DFT results

| crystal | symmetry | functional | result |
|---|---|---|---|
| ZrFe₄Ir | F-43m | DFT-r2SCAN | stiffness coefficient c11 283 GPa; stiffness coefficient c12 133 GPa; stiffness coefficient c44 95.8 GPa |
| ZnC₂O₄·2H₂O | C2/c | r²SCAN+rVV10 | stiffness coefficient c46 -1.0 GPa |
| Sr₂Cu₄Ge₃Si | P-4m2 | DFT-r2SCAN | stiffness coefficient c11 139 GPa; stiffness coefficient c12 42.5 GPa; stiffness coefficient c13 60.4 GPa; stiffness coefficient c33 133 GPa; stiffness coefficient c44 46.3 GPa; stiffness coefficient c66 36.4 GPa |
| Ca3NiPd | P21/m | DFT-r2SCAN | stiffness coefficient c46 0.3 GPa |
| thallous chloride | Cmcm | r²SCAN+rVV10 | stiffness coefficient c11 32.6 GPa; stiffness coefficient c12 11.9 GPa; stiffness coefficient c13 26.5 GPa; stiffness coefficient c22 39.5 GPa; stiffness coefficient c23 20.2 GPa; stiffness coefficient c33 37.9 GPa |
| Ta₂S | P4/nmm | r²SCAN+rVV10 | stiffness coefficient c11 300 GPa; stiffness coefficient c12 158 GPa; stiffness coefficient c13 36.3 GPa; stiffness coefficient c33 94.5 GPa; stiffness coefficient c44 52.7 GPa; stiffness coefficient c66 134 GPa |
| TaFe₅Pt₆ | Cmmm | DFT-r2SCAN | stiffness coefficient c11 302 GPa; stiffness coefficient c12 200 GPa; stiffness coefficient c13 164 GPa; stiffness coefficient c22 302 GPa; stiffness coefficient c23 166 GPa; stiffness coefficient c33 347 GPa |
| SnVO(PO₄) | P-1 | r²SCAN+U | stiffness coefficient c44 42.6 GPa; stiffness coefficient c55 41.3 GPa; stiffness coefficient c66 37.3 GPa; stiffness coefficient c14 7.9 GPa; stiffness coefficient c15 -2.3 GPa; stiffness coefficient c16 14.8 GPa |
| AuIn₅Se₈ | F-43m | r²SCAN+rVV10 | stiffness coefficient c11 74.4 GPa; stiffness coefficient c12 61.5 GPa; stiffness coefficient c44 28.2 GPa |
| PdSnS₄ | C2/m | r²SCAN+rVV10 | stiffness coefficient c46 -7.1 GPa |
| Y₂Co(SO₄)₂(TeO₃)₂ | P-1 | r²SCAN+U | stiffness coefficient c24 -13.7 GPa; stiffness coefficient c25 8.2 GPa; stiffness coefficient c26 -7.3 GPa; stiffness coefficient c34 -1.4 GPa; stiffness coefficient c35 8.7 GPa; stiffness coefficient c36 -10.6 GPa |
| CaScF₅ | Immm | DFT-r2SCAN | stiffness coefficient c11 206 GPa; stiffness coefficient c12 45.7 GPa; stiffness coefficient c13 14.3 GPa; stiffness coefficient c22 112 GPa; stiffness coefficient c23 8.9 GPa; stiffness coefficient c33 257 GPa |
| Li₂SeO₄·H₂O | P2₁ | DFT-r2SCAN | stiffness coefficient c44 26.1 GPa; stiffness coefficient c55 18.4 GPa; stiffness coefficient c66 11.8 GPa; stiffness coefficient c15 -0.8 GPa; stiffness coefficient c25 1.4 GPa; stiffness coefficient c35 1.5 GPa |
| La₃Rh₂ | R-3 | DFT-r2SCAN | stiffness coefficient c11 70.1 GPa; stiffness coefficient c12 50.3 GPa; stiffness coefficient c13 50.0 GPa; stiffness coefficient c33 74.7 GPa; stiffness coefficient c44 14.0 GPa; stiffness coefficient c14 0.4 GPa |
| FeInCrF₆ | C2 | r²SCAN+U | stiffness coefficient c11 69.5 GPa; stiffness coefficient c12 49.5 GPa; stiffness coefficient c13 25.1 GPa; stiffness coefficient c22 65.4 GPa; stiffness coefficient c23 26.8 GPa; stiffness coefficient c33 39.0 GPa |
| Co₃Nb(PO₄)₄ | Pm | r²SCAN+U | stiffness coefficient c11 112 GPa; stiffness coefficient c12 3.9 GPa; stiffness coefficient c13 41.4 GPa; stiffness coefficient c22 134 GPa; stiffness coefficient c23 6.1 GPa; stiffness coefficient c33 126 GPa |